Computed values

With r2SCAN+rVV10, we obtain for the reaction O-[C3H9Si]* + MoCp2H2 → O-MoH(C5H5)2* + [C3H9Si]H (MoCp2H2 = bis(cyclopentadienyl)dihydridomolybdenum) at a full inhibitor layer of (dimethylamino)trimethylsilane (bound by SiMe3(NMe2) + H* → SiC3H9* + C2H7N; 2.7 per nm²) on amorphous Al2O3 with 7.2 OH per 100 Å² of surface (cell footprint 1.11 nm²) (remark: not checked against measurements; from a constrained structure, not a true saddle; one patch of a glass that a learned potential made; the slab has a lower form) a saddle-point energy relative to the isolated reactants of 2.82 eV and an activation energy E_a referenced to the adsorbed state of 3.46 eV.

With harmonic transition-state theory on r2SCAN+rVV10//rev-vdW-DF2, we obtain for the reaction Al(dmap)(CH3)2* → Al(CH3)2* + dmap* on Al-terminated θ-CuAl2(001) (dmap: 1-dimethylamino-2-propoxide) (remark: the same calculation in rev-vdW-DF2 missed its lab check on barriers) a base-10 logarithm of the forward reaction rate constant in s⁻¹ at 200 °C of 3.8, a base-10 logarithm of the forward reaction rate constant in s⁻¹ at 300 °C of 5.2, a base-10 logarithm of the forward reaction rate constant in s⁻¹ at 400 °C of 6.3, a log10 of the reverse rate constant in s⁻¹ at 300 °C, per site at unit coverages of 5.6 and a log10 of the reaction probability per gas-surface collision at 300 °C of 0.0.

With HSE06, we obtain for L21 YAu2In (DFT-r2SCAN optimised crystal structure) a product of bulk resistivity and electron mean free path, ρ₀λ, for constant mean free path of 12.4 ×10⁻¹⁶ Ω m².

Calculations on the transition state for diffusion of C into the Si-terminated tetragonal WSi2(112) surface (1.2 C atoms per nm², between the lowest-energy surface and subsurface (depth ≤ 2.15 Å) sites) with rev-vdW-DF2 yield a ν_⊥(C) (lower of two modes perpendicular to the path, fixed host) of 320 cm^-1 and a higher of the two C vibrational frequencies perpendicular to the path (host atoms fixed) of 769 cm^-1.